According to PBEsol on HSE06 geometries, the Cu$_{\mathrm{i}}$–Ca$_{\mathrm{Al}}$ center in α-aluminum oxide (charge +2, spin 1, about C1 symmetry, nucleus: Cu with 6 O at 1.87 to 1.92 Å and 1 Al at 2.27 Å, part of the defect and with the most spin) (remark: transition-metal guests' couplings missed their lab check; much of the isotropic part may be the PAW potential's error; the orbital term is left out, and may be large) has an A$_{iso}$(⁶³Cu) of -171 MHz.
At the HSE06 level, the Cu$_{\mathrm{Zn}}$–Al$_{\mathrm{Zn}}$ center in wurtzite zinc(II) oxide (charge +1, spin 1/2, about Cs symmetry, nucleus: Cu with 4 O at 1.92 to 2.18 Å, part of the defect and with the most spin) (remark: transition-metal guests' couplings missed their lab check; much of the isotropic part may be the PAW potential's error; the orbital term is left out, and may be large) shows an A$_{iso}$(⁶³Cu) of -244 MHz.